compound & system & theory & remark & result \\
\hline
(100)-oriented silicon with a bare surface of tilted dimers in p(2×2) periodicity & etch step CH2F2(g) → CH2F (on 1 Si) + F (on 1 Si) (CH2F2 breaking its C-F bond), simulation box with 1.18 nm² in-plane area & rev-vdW-DF2//r2SCAN+rVV10 & not checked against measurements & activation barrier (from the adsorbed state) 0.22 eV; transition-state energy (relative to the separated reactants) -0.02 eV; reverse barrier 2.83 eV; overall barrier (largest rise from any state to a later one) 0.22 eV \\
a-SiO2 with a surface OH coverage of 4.1 per nm² & reaction C4H10O3P* + H* → C4H10 + HO3P* at a full inhibitor layer of butylphosphonic acid (bound by BuPO3H2 + OH* → PC4H10O3* + H2O; 3.4 per nm²), 1.45 nm² of surface per supercell & optB88-vdW//r2SCAN+rVV10 & r2SCAN+rVV10 missed its lab check on layers' densities and losses; one patch of a glass that a learned potential made; the slab has a lower form & activation barrier 3.11 eV \\